First-principles data

Q: What does r2SCAN with half a core hole give for an O atom (neighbours Ga at 1.93 Å (which has 4 O), Zn at 1.95 Å (4 O), Zn at 2.00 Å (4 O), Zn at 2.11 Å (5 O); 1.43 Å from the defect) at an O vacancy (charge +2; the missing O was bonded to 1 Ga and 3 Zn; nearest metals Ga at 1.8 Å, Zn at 2.2 Å, Zn at 2.3 Å, Zn at 2.3 Å and Zn at 3.1 Å) in Ga-Zn-O in the amorphous phase (Ga:Zn at. ratio 1:2) (smeared by 1 eV, energy axis anchored to the peak position measured for ZnO) (remark: such values missed their lab check; a learned potential made the glass)?
A: The O K-edge XANES onset energy at σ = 0.25 Mb is 532.41 eV, the normalized first moment of the O K-edge XAS spectrum over 528–548 eV is 539.02 eV, the O K-edge NEXAFS peak position (1st of 3) is 536.0 eV, the energy of the 2nd of 3 maxima in the oxygen K-edge X-ray absorption spectrum is 538.3 eV and the energy of the 3rd of 3 peaks in the O K-edge XAS spectrum is 543.3 eV.

Task: estimate the binary-encounter-Bethe (BEB) theory on G0W0 levels//ωB97X-D3(BJ) result for gaseous AlF3(SMe2) (name: (dimethyl sulfide)trifluoroaluminium) (remark: not checked against measurements).
Answer: k<sub>iz</sub> (Maxwellian, T<sub>e</sub> = 2 eV) 1.1e-16 m³/s, k<sub>iz</sub> (Maxwellian, T<sub>e</sub> = 3 eV) 1.3e-15 m³/s, k<sub>iz</sub> (Maxwellian, T<sub>e</sub> = 5 eV) 1.2e-14 m³/s and k<sub>iz</sub> (Maxwellian, T<sub>e</sub> = 10 eV) 8e-14 m³/s